1. LaZnSbO (space group P4/nmm): r2SCAN+rVV10 volume 21.1 Å³ per atom